| formula | space group | case | theory | remark | result | expt. |
|---|---|---|---|---|---|---|
| monoclinic NaBiZr2O6 | C2/m, No. 12 | - | DFT-PBE | - | D_calc 4.917 g/cm³; average nearest-neighbor distance 2.072 Å; a-axis lattice constant 11.31 Å; b-axis lattice constant 5.794 Å; lattice constant c 5.722 Å; cell angle beta (conventional cell) 113.1 degrees | - |
| tetragonal rutile SnO2 | - | (110) facet, t_film = 10.2 Å | HSE06@PBE | - | theoretical smallest direct gap 2.118 eV | bulk SnO2 (rutile, P42/mnm): band gap 3.5 eV |
| BaMn2Sb2 | I4/mmm | (101) surface, 8.4 Å film | DFT-PBEsol | not the ground state | electron work function 3.2 eV | - |
| orthorhombic Sn2SiGeO8 | Immm, No. 71 | - | DFT-PBE | - | E_form -1.6 eV/atom | - |